LDA (VWN) predicts that HfPtSi [P63mc] has a density of states within about 0.2 eV of the Fermi level of 0.230 states/eV per atom. HISS gives Nb2B [R3m] (lattice fixed to that of Zr2B) a density of states within about 0.2 eV of the Fermi level of 0.662 states/eV per atom. LDA (VWN) predicts that NbRh5 [Cmmm] (-1.2% biaxial strain parallel to (001)) has a density of states within about 0.2 eV of the Fermi level of 0.819 states/eV per atom. HSE predicts that Sc2HfO [Cmmm] has a density of states within about 0.2 eV of the Fermi level of 0.493 states/eV per atom and a mean Fermi velocity of 4.704 10⁵ m/s. HSE predicts that Mo2PtNi [P4/mmm] (remark: doubtful) has a density of states within about 0.2 eV of the Fermi level of 0.604 states/eV per atom and a mean Fermi velocity of 3.787 10⁵ m/s. MS1 gives Hf2TlN [P63/mmc] a density of states within about 0.2 eV of the Fermi level of 0.384 states/eV per atom. DFT-LDA predicts that Sn2PbSi [P3m1] has a density of states within about 0.2 eV of the Fermi level of 0.203 states/eV per atom. r2SCAN+rVV10 gives PtCu2Al [Pmm2] a density of states within about 0.2 eV of the Fermi level of 0.315 states/eV per atom, a mean Fermi velocity of 7.573 10⁵ m/s, a Drude plasma energy (mean over directions) of 6.638 eV and a resistivity times mean free path, ρλ (mean over directions) of 9.743 10⁻¹⁶ Ω m². MS0 gives Y2LuAlO [P4/mmm] (pressure: 15 GPa) a density of states within about 0.2 eV of the Fermi level of 0.487 states/eV per atom. GGA-PBEsol predicts that V2Ta [P-3m1] (lattice fixed to that of V2W) has a density of states within about 0.2 eV of the Fermi level of 1.473 states/eV per atom, a mean Fermi velocity of 3.121 10⁵ m/s, a Drude plasma energy (mean over directions) of 6.889 eV, a Drude plasma energy (in the basal plane) of 6.657 eV, a Drude plasma energy (along c) of 7.330 eV and a resistivity times mean free path, ρλ (mean over directions) of 4.549 10⁻¹⁶ Ω m². mTASK gives ZrAuIn [Cmcm] a density of states within about 0.2 eV of the Fermi level of 0.368 states/eV per atom. AM05 predicts that Co2Ga2Ge [P-3m1] has a density of states within about 0.2 eV of the Fermi level of 0.647 states/eV per atom. optB86b-vdW predicts that RuCu3 [Pmmm] has a density of states within about 0.2 eV of the Fermi level of 0.734 states/eV per atom and a mean Fermi velocity of 3.970 10⁵ m/s. optB88-vdW gives TiAl2 [Pmmn] a density of states within about 0.2 eV of the Fermi level of 0.695 states/eV per atom. r²SCAN gives Fe2RuIn3 [P4/mmm] a density of states within about 0.2 eV of the Fermi level of 0.579 states/eV per atom, a spin polarisation near the Fermi level of -39.50 % and a largest spin moment on one atom of 2.694 μB. GGA-PBEsol predicts that ZrTaRu [I4mm] has a density of states within about 0.2 eV of the Fermi level of 0.402 states/eV per atom, a mean Fermi velocity of 5.682 10⁵ m/s, a shear modulus (Hill average) of 92.41 GPa, a Young's modulus (Hill average) of 240.0 GPa, an elastic constant C11 of 351.5 GPa and an elastic constant C12 of 127.2 GPa. r²SCAN predicts that ScZr2N3 [Immm] has a density of states within about 0.2 eV of the Fermi level of 0.258 states/eV per atom, a Drude plasma energy (mean over directions) of 6.988 eV and a resistivity times mean free path, ρλ (mean over directions) of 9.546 10⁻¹⁶ Ω m². r²SCAN gives Cu3Cd [Pm-3m] a density of states within about 0.2 eV of the Fermi level of 0.274 states/eV per atom, a Drude plasma energy (mean over directions) of 9.283 eV and a resistivity times mean free path, ρλ (mean over directions) of 7.241 10⁻¹⁶ Ω m². GGA-PBEsol predicts that LaZnAsN [R3m] has a density of states within about 0.2 eV of the Fermi level of 0.844 states/eV per atom, a mean Fermi velocity of 2.615 10⁵ m/s, a shear modulus (Hill average) of 22.63 GPa, a Young's modulus (Hill average) of 61.99 GPa, an elastic constant C11 of 117.0 GPa and an elastic constant C12 of 90.55 GPa. BLYP+SOC gives Mg4ZnAl [I422] a density of states within about 0.2 eV of the Fermi level of 0.403 states/eV per atom. GGA-PBEsol predicts that Hf3Ag [P4/mmm] has a density of states within about 0.2 eV of the Fermi level of 0.791 states/eV per atom, a shear modulus (Hill average) of 55.25 GPa, a Young's modulus (Hill average) of 143.7 GPa, an elastic constant C11 of 202.4 GPa, an elastic constant C12 of 57.67 GPa and an elastic constant C13 of 99.99 GPa. r²SCAN predicts that Zr2CO [R-3m] has a density of states within about 0.2 eV of the Fermi level of 0.280 states/eV per atom, a mean Fermi velocity of 6.672 10⁵ m/s, a Drude plasma energy (mean over directions) of 5.824 eV, a Drude plasma energy (in the basal plane) of 6.689 eV, a Drude plasma energy (along c) of 3.504 eV and a resistivity times mean free path, ρλ (mean over directions) of 12.39 10⁻¹⁶ Ω m². PBEsol+SOC gives Hf2Pt3 [I4/mmm] a density of states within about 0.2 eV of the Fermi level of 0.454 states/eV per atom. LDA (VWN)+SOC gives PtZn2 [P-3m1] (lattice fixed to that of PtAu2) a density of states within about 0.2 eV of the Fermi level of 0.484 states/eV per atom and a mean Fermi velocity of 6.758 10⁵ m/s. r²SCAN gives D019 Ni3In (+4.5% biaxial strain parallel to (11-20)) a density of states within about 0.2 eV of the Fermi level of 0.924 states/eV per atom, a spin polarisation near the Fermi level of -54.82 %, a largest spin moment on one atom of 0.444 μB, an energy relative to the unstrained cell of 41.46 meV/atom and a mean in-plane stress, positive in tension of 10.67 GPa. HSE predicts that ZrAu [P4/nmm] has a density of states within about 0.2 eV of the Fermi level of 0.430 states/eV per atom and a mean Fermi velocity of 5.414 10⁵ m/s. r²SCAN predicts that ZrAgGa2 [P4/mmm] (+1.5% biaxial strain parallel to (001)) has a density of states within about 0.2 eV of the Fermi level of 0.328 states/eV per atom, a mean Fermi velocity of 6.821 10⁵ m/s, an energy relative to the unstrained cell of 4.373 meV/atom and a mean in-plane stress, positive in tension of 2.491 GPa. r²SCAN predicts that Ta2CrFe [Fm-3m] ((001) in-plane biaxial strain of +3%, no out-of-plane cell relaxation) has a density of states within about 0.2 eV of the Fermi level of 0.284 states/eV per atom, a mean Fermi velocity of 3.722 10⁵ m/s, an energy relative to the unstrained cell of 45.28 meV/atom and a mean in-plane stress, positive in tension of 15.77 GPa. GGA-PBEsol gives NiCo2SiGe [P-6m2] a density of states within about 0.2 eV of the Fermi level of 0.898 states/eV per atom, a shear modulus (Hill average) of 81.25 GPa, a Young's modulus (Hill average) of 215.3 GPa, an elastic constant C11 of 315.5 GPa, an elastic constant C12 of 202.2 GPa and an elastic constant C13 of 112.6 GPa. r²SCAN predicts that In5N4P [R3m] (pressure: 5 GPa) has a density of states within about 0.2 eV of the Fermi level of 0.062 states/eV per atom. r²SCAN predicts that In4NAs3 [Amm2] has a density of states within about 0.2 eV of the Fermi level of 0.130 states/eV per atom. v2-sregTM gives rutile VO2 [P42/mnm] (+1.5% biaxial strain in the (110) plane) a density of states within about 0.2 eV of the Fermi level of 0.505 states/eV per atom, a spin polarisation near the Fermi level of 99.98 % and a largest spin moment on one atom of 1.101 μB.